Calculations on a selenium dopant on an oxygen site in GaInZnO4 (No. 160) (on the 3a site with 1 Ga + 3 Zn neighbours at a mean 1.98 Å, in the growth that favours it most, with chemical potentials relative to the elements of 0 eV for Se and -1.58 eV for O) with r2SCAN with HSE06 band edges (remark: a lower state may be missing; an unsure finite-size correction; not checked against measurements) yield an E_f(q = +5, EF = E_VBM) of -2.47 eV, an E_f(q = +4, EF = E_VBM) of -1.96 eV and an E_f(q = +3, EF = E_VBM) of -0.79 eV.
Calculations on a surface Si atom (bonded to 3 O, and to C of the adsorbate; 1.2 Å below the adsorbate-free surface's top heavy atom) beside reacted InMe3 (split into C2H6In (on O) and CH3 (on Si)) on CH3-functionalized a-SiO2 with 4.1 Si-CH3 sites per nm² (coverage 0.69 per nm²) with r2SCAN+rVV10 (remark: one small patch, and a learned potential made the glass; other products may be lower) yield a shortest Si–O bond length of 1.61 angstrom, a maximum bond distance r_max(Si–O) of 1.62 angstrom and a Si–C bond length to the adsorbate of 1.84 angstrom.